Q: What does HSE06 give for In₂Ga₂PSb₃ (11-20) (space group R-3m, #166) (9.9 Å thick layer)?
A: The work function Φ is 4.4 eV.

Task: estimate the HSE06 result for SrIrSi (001) (space group P2₁3, #198) (12.9 Å thick layer).
Answer: work function Φ 2.9 eV

Q: What does PBEsol give for Au₃In₃Sb (11-20) (space group R-3, #148) (8.3 Å thick layer)?
A: The work function Φ is 4.3 eV.

Q: What does PBEsol give for a (10-10)-cut slab of AuCu₅ (approximately 12 Å in thickness, {11-20}-oriented with respect to the parent hexagonal axes)?
A: The work function Φ is 4.5 eV.

Task: estimate the r2SCAN result for Rb₂Pt₃S₄ (110) (space group Fmmm, #69) (11.0 Å thick layer).
Answer: work function Φ 4.1 eV

Q: What does PBEsol give for Ir₄Ni (100) (space group I4/m, #87) (8.9 Å thick layer)?
A: The work function Φ is 5.1 eV.

Q: What does vdW-DF2 give for a (100) film of MnCo4Ni4 (about 11 Å thick (on the ordered crystal's own axes))?
A: The work function Φ is 4.9 eV.

Task: estimate the r2SCAN result for the (100) surface of Cu2In2Sb (space group C2/m) (4.3 Å film).
Answer: work function Φ 4.6 eV

Q: What does MS1 give for a 2D form of Co₂NiTe₆ (space group P-31m, #162) (2-layer stack)?
A: The work function Φ is 4.8 eV.

Q: What does BEEF-vdW give for Ta₆Ru₇ (10-11) (space group R-3m, #166) (13.1 Å thick layer)?
A: The work function Φ is 4.4 eV.

Q: What does PBEsol give for a (010)-cut slab of Ti₃Ir₂NiIn₂Al (~13 Å thick, indexed on the ordered crystal's axes, outermost In replaced by Ga)?
A: The work function Φ is 4.3 eV.

Q: What does vdW-DF2 give for the (11-20) surface of Rh3NiAl6 (space group P3m1) (8.2 Å film)?
A: The work function Φ is 4.8 eV.